At the rev-vdW-DF2//r2SCAN+rVV10 level, the reaction O-H* + MoO2Cl2 → O-MoOCl2(OH)* at a full inhibitor layer of trimethoxy(propyl)silane (bound by Si(nPr)(OMe)3 + H* → SiC5H13O2* + CH4O; 1.6 per nm²) on amorphous Ta₂O₅ with 4.7 OH/nm² (1.27 nm² periodic slab model) (remark: not checked against measurements; one patch of a glass that a learned potential made; the slab has a lower form) shows a saddle-point energy relative to the isolated reactants of 0.42 eV, a ΔE‡ (from the adsorbed state) of 1.23 eV, a shift of the transition-state energy by the inhibitor, inhibited less uninhibited surface, each at its best site of 1.85 eV and a reaction energy to the adsorbed products, relative to the separated reactants of -0.85 eV.
At the HSE06-D3(BJ)//r2SCAN+rVV10 level, the reaction O-H* + Hf(MeCp)2Me2 → O-Hf(MeCp)2Me* + CH4 (Hf(MeCp)2Me2 = dimethylbis(methylcyclopentadienyl)hafnium) on amorphous Al₂O₃ with 7.2 OH/nm² (2.22 nm² periodic slab model) (remark: r2SCAN+rVV10 missed its lab check on barriers; one patch of a glass that a learned potential made; the slab has a lower form) shows a saddle-point energy relative to the isolated reactants of -0.83 eV.
At the optB88-vdW//r2SCAN+rVV10 level, the reaction HfCp2Cl2 → C10H9Cl2Hf* + H* (by C-H scission; HfCp2Cl2 = dichlorobis(cyclopentadienyl)hafnium) at a full inhibitor layer of aniline (bound by aniline → C6H6N* + ½ H2; 2.0 per nm²) on clean (110) surface of tungsten (1.48 nm² periodic slab model) (remark: not checked against measurements) shows a saddle-point energy relative to the isolated reactants of -0.33 eV, a ΔE‡ (from the adsorbed state) of 0.76 eV, a shift of the transition-state energy by the inhibitor, inhibited less uninhibited surface, each at its best site of 1.21 eV and a reaction energy to the adsorbed products, relative to the separated reactants of -1.24 eV.
According to HSE06-D3(BJ)//r2SCAN+rVV10, the reaction O-H* + MoCl5 → O-MoCl4* + HCl at a full inhibitor layer of butylphosphonic acid (bound by BuPO3H2 + OH* → PC4H10O3* + H2O; 3.4 per nm²) on amorphous SiO2 with 4.1 OH per nm² (1.45 nm² cell) (remark: not checked against measurements; a higher saddle may lie on the way; from a constrained structure, not a true saddle; one patch of a glass that a learned potential made; the slab has a lower form) has a saddle-point energy relative to the isolated reactants of 2.37 eV, a ΔE‡ (from the adsorbed state) of 3.27 eV and a shift of the transition-state energy by the inhibitor, inhibited less uninhibited surface, each at its best site of 2.88 eV.
At the r2SCAN on r2SCAN+rVV10 geometries level, the reaction Na-O + H2O → Na-OH + H-O of one molecule with one Na-O bond in a-Na₂Si₂O₅ (mean value for 3 representative bonds) (remark: barely checked against measurements; a learned potential made the glass; probably about 0.2 eV too low, to judge by coupled cluster on molecules; the search is unsure in glasses with a metal; many such bonds gave no path; at some sites the attacked bond doesn't fully break) shows a transition state energy E_TS (referenced to the free gas and pristine glass) of 0.64 eV.
At the r2SCAN+rVV10 level, the reaction C4H7O* + H2O → butanal + OH* at a full inhibitor layer of butanal (bound by butanal → C4H7O* + ½ H2; 3.8 per nm²) on bare Ru(0001) (1.57 nm² cell) (remark: this method missed its lab check on layers' densities and losses) shows a saddle-point energy relative to the isolated reactants of 0.02 eV, a reaction energy to the adsorbed products, relative to the separated reactants of -0.19 eV, an overall energy change of reaction from isolated reactants to isolated products of 0.67 eV and an energy required to desorb the gaseous product of 0.86 eV.
At the PBE0-D3(BJ) on r2SCAN+rVV10 geometries level, the reaction Zr-O + H2O → Zr-OH + H-O of one molecule with one Zr-O bond in amorphous ZrSiO4 (at one 2.02 Å bond picked for a low product, with the attacked Zr bonded to 6 O, and the leaving O to 3 Zr at angles of 92° and 159° to the bond) (remark: barely checked against measurements; a learned potential made the glass; other bonds change too; probably about 0.2 eV too low, to judge by coupled cluster on molecules; the search is unsure in glasses with a metal; the attacked bond doesn't fully break; a higher saddle may lie on the way) shows a transition state energy E_TS (referenced to the free gas and pristine glass) of 0.70 eV.
At the PBE0-D3(BJ) on r2SCAN+rVV10 geometries level, the reaction Si-H + CH3OH → Si-OCH3 + H2 of one molecule with one Si-H bond in Si₄₄N₆₂H₂₆ supercell representing amorphous SiN:H with 20 at% H (attack at a single representative 1.47 Å bond, on a four-coordinate Si with H at 1.47 Å and N at 1.69, 1.70 and 1.71 Å, departing H bound to 1 Si) (remark: barely checked against measurements; the glass is a bond-switching model; probably about 0.2 eV too low, to judge by coupled cluster on molecules) shows a transition state energy E_TS (referenced to the free gas and pristine glass) of 1.82 eV and a ΔE‡ relative to the molecule's lowest minimum beside the bond of 2.75 eV.
According to rev-vdW-DF2//r2SCAN+rVV10, the reaction O-H* + Hf(NMe2)4 → O-Hf(NMe2)3* + HNMe2 (Hf(NMe2)4 = tetrakis(dimethylamido)hafnium) at a full inhibitor layer of (dimethylamino)trimethylsilane (bound by SiMe3(NMe2) + H* → SiC3H9* + C2H7N; 2.7 per nm²), less one molecule per cell, on native oxide of tungsten, modeled as amorphous WO₃ with 4.1 OH per nm² (1.46 nm² periodic slab model) (remark: not checked against measurements; may be too low, as electrons probably enter the slab's coarsely sampled conduction band; one patch of a glass that a learned potential made; the top may be a constrained point on the way into the layer) has a saddle-point energy relative to the isolated reactants of 0.67 eV and a shift of the transition-state energy by the inhibitor, inhibited less uninhibited surface, each at its best site of 1.77 eV.
At the r2SCAN+rVV10 level, the reaction O-H* + HfCp2Me2 → O-Hf(C5H5)2Me* + CH4 (HfCp2Me2 = bis(cyclopentadienyl)dimethylhafnium) at a full inhibitor layer of acetic acid (bound by AcOH + OH* → C2H3O2* + H2O; 6.7 per nm²), less one molecule per cell, on amorphous HfO2 with 6.7 OH per nm² (1.19 nm² cell) (remark: not checked against measurements; a surface atom is drawn up, over an unknown barrier; an unconfirmed saddle; one patch of a glass that a learned potential made) shows a saddle-point energy relative to the isolated reactants of 0.58 eV, a ΔE‡ (from the adsorbed state) of 1.32 eV and a shift of the transition-state energy by the inhibitor, inhibited less uninhibited surface, each at its best site of 1.02 eV.
According to rev-vdW-DF2 on r2SCAN+rVV10 geometries, the reaction Ti-O + H2O → Ti-OH + H-O of one molecule with one Ti-O bond in a-TiO₂ (for one 1.92 Å Ti–O bond chosen for its low-energy transition state, attacked Ti coordinated by 5 O, leaving O by 3 Ti, Ti–O–Ti angles 105° and 114° to that bond) (remark: barely checked against measurements; a learned potential made the glass; other bonds change too; probably about 0.2 eV too low, to judge by coupled cluster on molecules; the search is unsure in glasses with a metal; the attacked bond doesn't fully break) has a transition state energy E_TS (referenced to the free gas and pristine glass) of -0.25 eV and a ΔE‡ relative to the molecule's lowest minimum beside the bond of 0.61 eV.
At the r2SCAN on r2SCAN+rVV10 geometries level, the reaction Si-O + NH3 → Si-NH2 + H-O of one molecule with one Si-O bond in organosilicate glass (SiCOH) with CH3/Si = 2/3 (Si₂₇C₁₈O₄₅H₅₄ model) (scission of a representative 1.61 Å bond, with 4 O around the attacked silicon and 2 Si subtending 145° at the leaving oxygen) (remark: barely checked against measurements; the glass is a bond-switching model; probably about 0.2 eV too low, to judge by coupled cluster on molecules) shows a transition state energy E_TS (referenced to the free gas and pristine glass) of 1.80 eV and a ΔE‡ relative to the molecule's lowest minimum beside the bond of 1.99 eV.
At the PBE0-D3(BJ) on r2SCAN+rVV10 geometries level, the reaction Si-N + H2O → Si-OH + H-N of one molecule with one Si-N bond in a-Hf₂Si₂O₅N₂ (one 1.69 Å Si-N bond singled out for a low TS, attacked Si center bearing 3 O and 1 N, outgoing N attached to 1 Si and 3 Hf with its other bonds 95°, 97° and 138° from the one that breaks) (remark: barely checked against measurements; a learned potential made the glass; other bonds change too; probably about 0.2 eV too low, to judge by coupled cluster on molecules; the search is unsure in glasses with a metal; the attacked bond doesn't fully break) shows a transition state energy E_TS (referenced to the free gas and pristine glass) of 0.19 eV.
At the r2SCAN+rVV10 level, the reaction Ru(tmm)(CO)3 → Ru(CO)3* + tmm* (Ru(tmm)(CO)3 = tricarbonyl(trimethylenemethane)ruthenium) on amorphous-like RuO₂ layer on Ru(0001) with 3.8 surface OH per nm² (modelling Ru's native oxide) (1.57 nm² periodic slab model) (remark: this method missed its lab check on barriers; one patch of a glass that a learned potential made) shows a saddle-point energy relative to the isolated reactants of 0.85 eV.
According to rev-vdW-DF2//r2SCAN+rVV10, the reaction Hf(OtBu)4 → Hf(OtBu)3* + OtBu* (Hf(OtBu)4 = tetrakis(tert-butoxo)hafnium) at a full inhibitor layer of butanethiol (bound by BuSH → C4H9S* + ½ H2; 6.1 per nm²) on clean (111) surface of copper (1.48 nm² periodic slab model) (remark: not checked against measurements; a higher saddle may lie on the way; a surface atom is drawn up, over an unknown barrier; an inhibitor lifts off the surface, over an unknown barrier; an unconfirmed saddle; includes a rearrangement of the surface; the inhibitors move aside, over an unknown barrier) has a saddle-point energy relative to the isolated reactants of 1.95 eV, a ΔE‡ (from the adsorbed state) of 2.46 eV and a shift of the transition-state energy by the inhibitor, inhibited less uninhibited surface, each at its best site of 2.30 eV.
According to rev-vdW-DF2//r2SCAN+rVV10, the reaction SiMe3(NMe2) → SiMe3* + NMe2* (SiMe3(NMe2) = (dimethylamino)trimethylsilane) on bare WC(0001), ending in W (0.88 nm² periodic slab model) (remark: r2SCAN+rVV10 missed its lab check on barriers; a higher saddle may lie on the way; an unconfirmed saddle) has a saddle-point energy relative to the isolated reactants of -0.57 eV.